r²SCAN+rVV10 gives the reaction SiCl2(g) + H* → SiHCl2* (insertion in a surface bond) at a surface Ge atom on H-covered Ge(001)-2×1 (2.56 nm² cell) (remark: not checked against measurements) an adsorption energy before reaction (negative if bound) of -0.73 eV and a reaction energy (from the separated reactants to the product) of -2.20 eV. ωB97M-V//r²SCAN+rVV10 gives the ligand transfer F* + TiCl4 → Cl* + TiFCl3, which hands Cl to a top Zn atom (originally bonded to 4 F and 1 O) on surface-fluorinated wurtzite ZnO(10-10), θ(F) = 11.9 nm⁻² (in-plane supercell area: 1.34 nm2) (remark: not checked against measurements; a ligand has nearly transferred in the adsorbed state; the surface is metastable, as it has a lower form) an adsorption energy before reaction (negative if bound) of -1.59 eV. rev-vdW-DF2//r²SCAN+rVV10 gives the reaction SnCl2(g) → SnCl2* (addition to dangling bonds; the Sn atom bridges the two sites) at the two atoms of one dimer (bare Ge and bare Ge) on otherwise H-covered Si(001)-2×1 (2.36 nm² cell) (remark: not checked against measurements; one of the step's bonds has already formed) an adsorption energy before reaction (negative if bound) of -1.15 eV. ωB97M-V//r²SCAN+rVV10 gives the etch step HF(g) → F (on 1 Hf) + H (on 1 O) (HF splitting its H-F bond, starting over Hf and O) on amorphous HfO2 with 6.7 F/nm² (in-plane supercell area: 1.19 nm2) (remark: not checked against measurements; one patch of a glass that a learned potential made; the surface is metastable, as it has a lower form) an adsorption energy before reaction (negative if bound) of -0.54 eV, a reaction energy (from the separated reactants to the product) of -1.16 eV and an energy of the same dissociation (from the separated reactants to its lowest product found, which may be bonded otherwise than in the equation) of -1.19 eV. RPBE//r²SCAN+rVV10 predicts that the etch step (*O)3Ti(OH) + HCl(g) → (*O)3TiCl + H2O(g) (HCl replacing OH; Ti in place of the reacting Si atom) on α-cristobalite SiO2(101) at a single-silanol coverage of 4.9 groups/nm² (lateral cell size: 1.63 nm²) (remark: not checked against measurements) has an adsorption energy before reaction (negative if bound) of -0.16 eV, a reaction energy (from the separated reactants to the separated products) of -0.30 eV, a reaction energy (from the separated reactants to the adsorbed products, before desorption) of -0.60 eV and a desorption energy of the gaseous product of 0.30 eV. r²SCAN+rVV10 gives the etch step (*Si)2SiCl2 + H2O(g) → (*Si)SiCl2(OH) + *SiH (H2O breaking the Si-Si back bond; once the site has reacted with 1 Cl2) on chlorine-passivated Si(100)-2×1 surface with one chlorine atom on each dimer atom (lateral cell size: 1.18 nm²) (remark: not checked against measurements; includes the strain of a crowded layer) an adsorption energy before reaction (negative if bound) of -0.18 eV and a reaction energy (from the separated reactants to the product) of -1.63 eV. HSE06-D3(BJ)//r²SCAN+rVV10 with a ωB97M-V cluster correction predicts that the etch step (*N)2(*NH)SiF + H2O(g) → (*N)2SiF(OH)···*NH2 (H2O adding across the Si-N back bond (to *NH)) on β-Si3N4(0001) slab capped with 6.0 OH/nm² and 6.0 NH/nm² (lateral cell size: 1.50 nm²) (remark: not checked against measurements; the surface is metastable, as it has a lower form) has an adsorption energy before reaction (negative if bound) of -0.54 eV and a reaction energy (from the separated reactants to the product) of 0.65 eV. RPBE//r²SCAN+rVV10 predicts that the reaction Si2H6(g) + H* → SiH3* + SiH4(g) (exchange with a surface group; the molecule's Si atom gives one of its own H atoms to the leaving group, and takes the surface's) at a surface Si atom on H-covered Si(001)-2×1, with one P atom just under the site (2.36 nm² cell) (remark: not checked against measurements) has an adsorption energy before reaction (negative if bound) of 0.40 eV, a reaction energy (from the separated reactants to the separated products) of -0.04 eV, a reaction energy (from the separated reactants to the adsorbed products, before desorption) of 0.11 eV and a desorption energy of the gaseous product of -0.15 eV. ωB97M-V//r²SCAN+rVV10 gives the ligand transfer F* + AlCl(CH3)2 → CH3* + AlFCl(CH3), which hands CH3 to a top Al atom (originally bonded to 3 O and 3 F) on α-Al2O3(0001) slab with a fluorinated surface holding 15.3 F per nm² (in-plane supercell area: 1.37 nm2) (remark: not checked against measurements) an adsorption energy before reaction (negative if bound) of -0.42 eV and a reaction energy (from the separated reactants to the separated products, in the surface's lowest form found) of 0.96 eV. rev-vdW-DF2//r²SCAN+rVV10 gives the reaction NH3(g) + CH3* → NH2* + CH4(g) (exchange with a surface group; the molecule's H atom bonds to the surface group's C atom, and the rest of the molecule stays on the surface) at a surface Ga atom on otherwise uncovered (10-10) surface of Al0.5Ga0.5N (neighbouring N capped by H, 1.27 nm² simulation cell) (remark: not checked against measurements; one random arrangement of the alloy) an adsorption energy before reaction (negative if bound) of -1.46 eV, a reaction energy (from the separated reactants to the separated products) of -0.42 eV, a reaction energy (from the separated reactants to the adsorbed products, before desorption) of -0.62 eV and a desorption energy of the gaseous product of 0.21 eV. HSE06-D3(BJ)//r²SCAN+rVV10 predicts that the reaction AsH3(g) + Cl* → AsH2* + HCl(g) (exchange with a surface group; the molecule's H atom bonds to the surface group's Cl atom, and the rest of the molecule stays on the surface) at a surface In atom on otherwise clean InP(001)-2×4 with mixed dimers (a neighbouring P bears H, 2.77 nm² cell) (remark: not checked against measurements) has an adsorption energy before reaction (negative if bound) of -0.66 eV, a reaction energy (from the separated reactants to the separated products) of 0.49 eV, a reaction energy (from the separated reactants to the adsorbed products, before desorption) of 0.12 eV and a desorption energy of the gaseous product of 0.37 eV. RPBE//r²SCAN+rVV10 gives the reaction SiH4(g) → SiH3* + H* (dissociative adsorption; SiH3 goes to the Sb atom and H to the Si atom) at the two atoms of one dimer (bare Si and bare Sb) on unpassivated, adsorbate-free Si(001) surface, 2×1 (2.36 nm² simulation cell) (remark: not checked against measurements) an adsorption energy before reaction (negative if bound) of 0.17 eV and a reaction energy (from the separated reactants to the product, at the best site found) of -0.31 eV. ωB97M-V//r²SCAN+rVV10 gives the reaction GeH4(g) → GeH3* + H* (dissociative adsorption; GeH3 goes to the C atom and H to the Si atom) at an atom of a step's edge and a top atom bonded to it (bare Si and bare C) on 4H-SiC(000-1) with bilayer-height steps and H termination away from the reaction site (2.62 nm² simulation cell) (remark: not checked against measurements) an adsorption energy before reaction (negative if bound) of -0.40 eV and a reaction energy (from the separated reactants to the product) of -3.04 eV. r²SCAN+rVV10 predicts that the ligand transfer O* + PCl3 → O-PCl2* + Cl*, which hands Cl to a top Ga atom (originally bonded to 3 O) on clean β-Ga2O3(010) surface (in-plane supercell area: 1.37 nm2) (remark: not checked against measurements; the surface is metastable, as it has a lower form) has an adsorption energy before reaction (negative if bound) of -1.34 eV and a reaction energy (from the separated reactants to the product) of -3.48 eV. r²SCAN+rVV10 predicts that the etch step COF2(g) → COF (on 1 O and 1 Ti) + F (on 1 Ti) (COF2 breaking its C-F bond) on bare (101) surface of anatase TiO2 (lateral cell size: 1.16 nm²) (remark: not checked against measurements) has an adsorption energy before reaction (negative if bound) of -0.69 eV and a reaction energy (from the separated reactants to the product) of -1.75 eV. r²SCAN+rVV10 predicts that the reaction SiCl2(g) + H* → SiHCl2* (insertion in a surface bond) at a surface Si atom on unrelaxed (coherent) Si0.75Ge0.25(001)-(2×1) layer with the in-plane lattice of Si, −1.0% strain, H-terminated surface (2.36 nm² simulation cell) (remark: not checked against measurements; one random arrangement of the alloy) has an adsorption energy before reaction (negative if bound) of -0.64 eV and a reaction energy (from the separated reactants to the product) of -2.02 eV.